Computed values

Within HSE06 on r2SCAN geometries, an In atom (bonded to 6 O; 3.92 Å from the defect) (the higher in coupling of 2 such) at interstitial H (charge -1; as H on metal; nearest metals Zn at 1.7 Å, In at 1.9 Å, In at 2.2 Å, In at 2.8 Å and In at 3.2 Å) in a-InGaZnO (In:Ga:Zn = 3:1:2) (remark: such values missed their lab check, which had only other elements; a learned potential made the glass; usually not the lowest form at this charge) is found to have a C_Q (e²qQ/h) of ¹¹⁵In of 165 MHz.
Within PBE0-D3(BJ)/SMD//B3LYP-D4, the aqueous Si-N bond-breaking etch reaction between two HF molecules and the Si(OH)2F-NHSiH3 cluster model of SiN_x (3 further explicit waters, etchant at 1 mol/L, its parts already together, associative path) (remark: this method missed its lab check; ωB97M-V's Si-N barriers are far below those from measured etch rates) is found to have an activation free energy at 25 °C (largest rise from the reactants or any earlier minimum) of 46.8 kJ mol⁻¹ and a base-10 logarithm of the per-bond Eyring rate in s⁻¹ at 25 °C and a pre-associated etchant concentration of 1 mol L⁻¹ of 4.6.
N on O's site next to interstitial H in Si2N2O (Cmc21) (in its lowest form at each charge) was studied in DFT-HSE06 (remark: not checked against measurements), where its (+1/0) defect level above the top of the valence band equals 0.02 eV, its linear pressure coefficient of ε(+1/0) − E_VBM equals 9 meV/GPa and its pressure dependence of the (+1/0) level depth below E_C, d(E_C − E_T)/dP equals 49 meV/GPa.
Within rev-vdW-DF2 on r2SCAN+rVV10 geometries, the reaction Na-O + NH3 → Na-NH2 + H-O of one molecule with one Na-O bond in Na2Si2O5 glass (at one 2.33 Å bond picked as typical, with the attacked Na bonded to 5 O, and the leaving O to 1 Si and 3 Na at angles of 94°, 101° and 113° to the bond) (remark: the same calculation in r2SCAN+rVV10 missed its lab check on reaction energies; a learned potential made the glass; other bonds change too; the search is unsure in glasses with a metal; the attacked bond doesn't fully break) is found to have a Δ_rE relative to the infinitely separated molecule and glass, negative if exoergic of 1.89 eV.